{"formula": "reaction chd* → cyclo[CH2CHCHCHCHCH]* + H* on Rh(111) precovered with 1.9 acac per nm²", "case": "1.57 nm² cell, acac: acetylacetonate, chd: 1,3-cyclohexadiene", "xc": "RPBE//rev-vdW-DF2", "transition-state energy relative to the adsorbed reactant [eV]": 0.47}
{"formula": "monoclinic ZrO2", "case": "hydrogen-silicon pair (H_i–Si_Zr), charge 0, spin 1/2, about C1 symmetry, nucleus: O with 1 Si at 1.66 Å and 2 Zr at 2.15 to 2.20 Å, 1.66 Å from the atom with the most spin", "xc": "r²SCAN on HSE06 geometries", "remark": "this charge is never the stable one", "electric quadrupole interaction constant eQV_zz/h of O-17 [MHz]": -2.70, "Voronoi spin population of the atom [electrons]": 0.074}
{"formula": "periclase (MgO)", "case": "lead replacing magnesium, charge +1, spin 1/2, about Oh symmetry, nucleus: Pb with 6 O at 2.24 Å, part of the defect and with the most spin", "xc": "DD-PBE0 on HSE06 geometries", "remark": "the isotropic part lacks core polarization", "isotropic hyperfine splitting constant of ²⁰⁷Pb [MHz]": 43097, "b for ²⁰⁷Pb (A∥ = a + 2b) [MHz]": 0.00}
{"formula": "Zn substituting for Al at the Σ5 (310)[001] symmetric tilt grain boundary in CsCl-type RhAl", "case": "substituting for Al 1.3 Å from the boundary plane, one solute atom per 0.84 nm²", "xc": "r2SCAN meta-GGA", "remark": "not checked against measurements", "segregation energy relative to a substitutional site in bulk RhAl (negative = favorable segregation) [eV]": -0.12}
{"formula": "zirconium impurity at the (11-24)[1-100] symmetric tilt boundary in hexagonal close-packed ruthenium", "case": "areal solute density 1/0.65 nm⁻²", "xc": "RPBE", "remark": "only its sign in r2SCAN was checked against measurements", "Rice-Wang change in work of separation per solute atom, solute at its most stable site on either fracture surface (negative if embrittling) [eV]": -0.63}
{"formula": "homogeneous gas-phase step Ir(Me-amd)(CO)2 + H ⟶ Ir(CH3NC(CH3)NCH2)(CO)2 + H2, with Me-amd = N,N'-dimethylacetamidinate", "case": "Me-amd: N,N'-dimethylacetamidinate", "xc": "ωB97M-V//ωB97X-D3(BJ)", "remark": "this method missed its lab check on transition metals' reaction enthalpies", "reaction enthalpy ΔHr (298 K) [kJ/mol]": -66.0, "Gibbs free energy of reaction at 100 °C and 1 bar [kJ/mol]": -67.3, "Gibbs free energy of reaction at 200 °C and 1 bar [kJ/mol]": -68.6, "Gibbs free energy of reaction at 300 °C and 1 bar [kJ/mol]": -70.1, "Gibbs free energy of reaction at 400 °C and 1 bar [kJ/mol]": -71.8}
{"formula": "a Ge vacancy near the interface of SiO2 on Si0.75Ge0.25(110) strained to Si", "case": "4.6 Å into the Si0.75Ge0.25 from interface 2, at a site bonded to 4 Si", "xc": "TASK", "remark": "one site in one model; the defect moves or rebonds away from this site; the same calculation in HSE06 missed its lab check", "ε(+1/-2) − E_VBM, Si0.75Ge0.25 [eV]": 0.20}
{"formula": "wurtzite ZnO", "case": "vacancy-copper pair (V_Zn–Cu_Zn), total magnetic moment 2 μB for q = -1 and 1 μB for q = -2, metastable configuration at q = -1", "xc": "HISS", "remark": "this method missed its lab check", "trap level Et − Ev (2-/1-) [eV]": 1.48, "trap depth Ec − Et (2-/1-) [eV]": 1.98}
{"formula": "product complex of the gas-phase ligand exchange W((CH3)3CN)2(N(CH3)2)2 + BH3 → WH((CH3)3CN)2(N(CH3)2) + BH2N(CH3)2", "case": "spin singlet", "xc": "ωB97X-D3(BJ)", "W–N distance (bond broken in the reaction) [angstrom]": 2.23, "Mayer bond order (MBO) of the W–N bond cleaved during the reaction": 0.50, "B–H distance (bond broken in the reaction) [angstrom]": 3.77, "Mayer bond order (MBO) of the B–H bond cleaved during the reaction": 0.00, "tungsten–hydrogen distance for the bond that the reaction forms [angstrom]": 1.73, "W–H Mayer BO (bond made in the reaction)": 0.94}
{"formula": "gaseous TaMe5", "case": "name: pentamethyltantalum", "xc": "G0W0@ωB97X-D3(BJ)//ωB97X-D3(BJ)", "remark": "not checked against measurements", "negative of the energy of occupied level 7 relative to vacuum, counted from the highest, degenerate levels grouped [eV]": 13.5, "negative of the energy of occupied level 8 relative to vacuum, counted from the highest, degenerate levels grouped [eV]": 14.2, "negative of the energy of occupied level 9 relative to vacuum, counted from the highest, degenerate levels grouped [eV]": 14.6, "negative of the energy of occupied level 10 relative to vacuum, counted from the highest, degenerate levels grouped [eV]": 21.2, "negative of the energy of occupied level 11 relative to vacuum, counted from the highest, degenerate levels grouped [eV]": 22.0}
{"formula": "gas-phase chlorination of tungstenocene dihydride by SiCl4 to Cp2W(H)Cl, with SiHCl3 as coproduct", "xc": "ωB97X-D3(BJ)", "d(W-H) for the reacting bond of reactant 1 [angstrom]": 1.70, "Mayer bond index for the W-H bond that reacts in the first reactant": 0.90, "Hirshfeld stockholder charge of the first reactant's tungsten atom [e]": 0.17, "reacting Si-Cl bond distance in reactant 2 [angstrom]": 2.02, "Si-Cl Mayer BO (reacting bond, reactant 2)": 1.25, "silicon partial charge in reactant 2 (Hirshfeld scheme) [e]": 0.34}
{"formula": "wurtzite GaN alloyed with Ca and Zr at 16.7% and 16.7% of the cation sites, respectively", "case": "(0001) monodomain film, in-plane biaxial strain -2%, a single quasi-random Ga32Ca8Zr8N48 configuration", "xc": "r²SCAN+rVV10", "clamped-ion piezoelectric stress constant e33 [C m⁻²]": -0.92, "internal-strain part of the piezoelectric stress constant e33 [C m⁻²]": 1.84, "frozen-ion elastic constant C33 [GPa]": 372}
{"formula": "silicon (100)-(2×1) surface with one NH2 group and one hydrogen atom per dimer and the groups lined up on one side of the row", "case": "band of the Si-H stretch of SiH bonded to three Si (one mode per cell) at the reacting site before the step N-H* + Hf(NEtMe)4 → N-Hf(NEtMe)3* + HNEtMe, supercell cross-section 1.2 nm²", "xc": "rev-vdW-DF2", "mean bond distance of the stretching bonds [angstrom]": 1.511}
{"formula": "amorphous oxide with a metal composition of In:Ga:Zn = 10:1:1", "case": "Ga atom (neighbours O at 1.83, 1.85 and 1.87 Å; H at 1.64 Å; nearest metal Ga at 2.98 Å; 1.64 Å from the defect) at an O vacancy holding two H (charge +2; as one H on metal and a hydroxyl; the missing O was bonded to 2 Ga and 1 Zn; nearest metals Ga at 1.8 Å, Zn at 1.9 Å, Ga at 2.8 Å, Ga at 3.2 Å and In at 3.5 Å)", "xc": "LAK ΔSCF on r²SCAN geometries", "remark": "not checked against measurements; a learned potential made the glass; without the cell's charged background, about 0.2 eV higher per unit of positive charge", "Ga 2p core-level shift (CLS) from the mean Ga binding energy in the pristine film [eV]": 0.02}
{"formula": "amorphous Ga-Zn-O with Ga:Zn = 5:1", "case": "Ga atom (bonded to 4 O; 3.55 Å from the defect) at an O vacancy holding one H (charge -1; as H on metal; the missing O was bonded to 3 Ga; nearest metals Ga at 1.6 Å, Ga at 1.7 Å, Ga at 2.1 Å, Ga at 3.2 Å and Ga at 3.6 Å)", "xc": "r2SCAN meta-GGA", "remark": "not checked against measurements; a learned potential made the glass; metals trap two of the electrons; without the cell's charged background, about 0.2 eV higher per unit of positive charge; with the core hole its sign may differ", "Ga 1s binding energy shift in the initial-state approximation, relative to the Ga mean in the pristine film [eV]": -0.20, "Ga 1s binding energy shift in the initial-state approximation, relative to the same atom without the defect [eV]": -0.02}
{"formula": "beta-Ga2O3", "case": "technetium replacing gallium, charge +1, spin 3/2, on the Ga site with 6 O at a mean 2.00 Å, about Cs symmetry, nucleus: Ga with 4 O at 1.82 to 1.89 Å, 3.45 Å from the atom with the most spin, mean of 2 alike", "xc": "DD-PBE0 on HSE06 geometries", "remark": "the isotropic part lacks core polarization", "⁶⁹Ga isotropic hyperfine coupling [MHz]": 9.33, "axial hyperfine coupling constant b of ⁶⁹Ga (with A∥ = a + 2b) [MHz]": 0.83}